Calculated properties

Crystal  Space group  Case  Functional  Remark  Result
BaPdAgSb2  Cmme  Sn substituting for Sb (4-fold site), 1 in 12  hybrid DFT (HSE06)  -  average DOS within approximately ±0.4 eV of the Fermi level 0.316 states/eV per atom
Sc6Al2O  Fm-3m  (111) face, 5.1 Å film  DFT-PBEsol  -  surface energy γ 1.5 J/m2
MnPdCu4  F-43m  rhenium substitutional on manganese (Re_{Mn}), 1 in 4  DFT-PBEsol  -  average DOS within approximately ±0.4 eV of the Fermi level 0.501 states/eV per atom; spin polarization around the Fermi energy -15.43 %; total magnetization of the cell 12.89 μB; maximum local spin moment 3.938 μB
Zr2CoGe2  C2/m  -  DFT (r2SCAN)  -  enthalpy of formation -0.7 eV/atom
ZrTiMo2C4  P-1  hafnium substitutional on zirconium (Hf_{Zr}), 1 in 4  optB88-vdW  -  average DOS within approximately ±0.4 eV of the Fermi level 0.347 states/eV per atom
Be2Cl3I  Cm  Ga substituting for Be, 1 in 12  HSE06+D3(BJ)  doubtful: it includes the strain energy of another functional's geometry  substitution energy E_sub 2.3 eV
TiRu6Al5  Cmmm  (010) face, 6.3 Å film  hybrid DFT (HSE06)  doubtful: it includes the strain energy of another functional's geometry  surface energy γ 2.4 J/m2
Pd2F5  P-1  chlorine substitutional on fluorine (Cl_{F}) (site 2 of 3), 1 in 20  DFT-PBEsol  -  cell parameter a 5.079 Å; length of lattice vector b 5.952 Å; cell length c 6.980 Å; average nearest-neighbor distance at the 2-coordinate dopant site 2.244 Å; lattice volume change on a per-atom basis 1.853 %